gaseous HfCl3(OtBu), name: (tert-butoxo)trichlorohafnium by ωB97X-D3(BJ) -> Hirshfeld charge on the Hf atom 0.69 e, Hirshfeld charge on each Cl atom -0.20 e, Hirshfeld charge on the tert-butoxo ligand -0.09 e
gaseous HfMe3, name: trimethylhafnium by ωB97X-D3(BJ) -> Hirshfeld charge on the Hf atom 0.63 e, Hirshfeld charge on each methyl ligand -0.21 e, Hirshfeld spin population on the Hf atom 0.92, Hirshfeld spin population on each methyl ligand 0.03
gaseous HfMeCl⁻, doublet, anion of: chloro(methyl)hafnium by ωB97X-D3(BJ) -> Hirshfeld charge on the Hf atom -0.19 e, Hirshfeld charge on the methyl ligand -0.41 e, Hirshfeld charge on the Cl atom -0.40 e, Hirshfeld spin population on the Hf atom 0.97, Hirshfeld spin population on the methyl ligand 0.02, Hirshfeld spin population on the Cl atom 0.01
gaseous HfEt(NMe2)2, name: bis(dimethylamido)(ethyl)hafnium by ωB97X-D3(BJ) -> Hirshfeld charge on the Hf atom 0.54 e, Hirshfeld charge on the ethyl ligand -0.23 e, Hirshfeld charge on each dimethylamido ligand -0.16 e, Hirshfeld spin population on the Hf atom 0.92, Hirshfeld spin population on the ethyl ligand 0.04, Hirshfeld spin population on each dimethylamido ligand 0.02